First-principles data

gas-phase reaction SnMe3(O2CH) → SnHMe3 + CO2 by transition-state theory on ωB97M(2)//PBE0-D3(BJ) (remark: not checked against measurements) → log10 of the high-pressure-limit rate constant in s⁻¹ at 200 °C -6.0, log10 of the high-pressure-limit rate constant in s⁻¹ at 300 °C -2.6, log10 of the high-pressure-limit rate constant in s⁻¹ at 400 °C -0.3
gas-phase reaction InCl2(NMe2) → InHCl2 + MeN=CH2 by transition-state theory on PBE0-D3(BJ) (remark: not checked against measurements) → log10 of the high-pressure-limit rate constant in s⁻¹ at 200 °C -4.7, log10 of the high-pressure-limit rate constant in s⁻¹ at 300 °C -1.5, log10 of the high-pressure-limit rate constant in s⁻¹ at 400 °C 0.8
gas-phase reaction GaH2(OtBu) → GaH2(OH) + Me2C=CH2 by transition-state theory on CCSD(T)//PBE0-D3(BJ) (remark: not checked against measurements) → log10 of the high-pressure-limit rate constant in s⁻¹ at 200 °C -14.2, log10 of the high-pressure-limit rate constant in s⁻¹ at 300 °C -9.3, log10 of the high-pressure-limit rate constant in s⁻¹ at 400 °C -5.8
gas-phase reaction Pb(NEtMe)4 → Pb(NHMe)(NEtMe)3 + C2H4 by transition-state theory on ωB97M(2)//PBE0-D3(BJ) (remark: not checked against measurements) → log10 of the high-pressure-limit rate constant in s⁻¹ at 200 °C -14.5, log10 of the high-pressure-limit rate constant in s⁻¹ at 300 °C -9.6, log10 of the high-pressure-limit rate constant in s⁻¹ at 400 °C -6.2